Computed values

Al<sub>2</sub>Ca<sub>5</sub>Sb<sub>6</sub> in Pbam, electron trapped by its own lattice distortion | r²SCAN+rVV10 (remark: no self-trapped carrier was found) | trapping energy 0.00 eV
Al<sub>8</sub>Cr<sub>4</sub>Tb in I4/mmm, (110)-oriented surface, terminated by half a layer of Cr, with 2 Al beneath | r2SCAN | outer atoms move out from slab middle (Cr) -0.11 Å
ordered Sc<sub>0.25</sub>Ga<sub>0.75</sub>N in Cm, electron trapped by its own lattice distortion | r2SCAN (remark: no self-trapped carrier was found) | trapping energy 0.00 eV
InAuSe<sub>2</sub> in P-1 | r²SCAN+rVV10 | exfoliation energy 21.7 meV/Å² | exfoliation energy 76 meV/atom | layer ionisation energy 5.64 eV
ordered Ga<sub>0.25</sub>Al<sub>0.75</sub>As in P-43m | r2SCAN | energy above hull 3 meV/atom | cohesive energy 3.72 eV/atom | density 4.09 g/cm³
Heusler SnZrPd<sub>2</sub>, (100)-oriented surface, terminated by half a layer of Pd, with ZrSn beneath | r2SCAN | surface energy 1.6 J/m²
CaCo<sub>1.5</sub>Ni<sub>0.5</sub>Ge<sub>2</sub> in I4/mmm, random solid solution | r2SCAN | volume 16 Å³ per atom
Bi<sub>2</sub>Ba<sub>2</sub>O<sub>5</sub> in P2<sub>1</sub>/c, V<sub>Ba</sub>, in the growth regime where the defect forms most readily | r²SCAN with HSE06 band edges | formation energy with Fermi level in mid gap 0.96 eV
Zr<sub>4</sub>C<sub>2</sub>BiP in P-6m2, neutral V<sub>P</sub>, μ_P at the P-rich limit | r2SCAN | unrelaxed formation energy 3.03 eV | change of net moment 0.0 μB
half-Heusler RuVSb, (110)-oriented surface, RuVSb-terminated, with RuVSb beneath, from the bulk band edges | r2SCAN | electron affinity 4.1 eV
U<sub>2</sub>O<sub>2</sub>Cl<sub>5</sub> in Cmmm, (010)-oriented surface, terminated by half a layer of Cl, with 2 Cl beneath | r2SCAN | work function 6.2 eV
MgAg<sub>2</sub>SiSe<sub>3</sub>S in Cm, V<sub>Se</sub>, 2a site, fractional coordinates 0.66, 0, 0.25, growth limit where the defect forms most readily | r²SCAN with HSE06 band edges | formation energy with Fermi level at valence band top (charge +2) 1.03 eV | formation energy with Fermi level at valence band top (charge +1) 1.74 eV | formation energy with Fermi level at valence band top (charge 0) 1.93 eV | formation energy with Fermi level at valence band top (charge -1) 3.37 eV | formation energy with Fermi level at valence band top (charge -2) 5.27 eV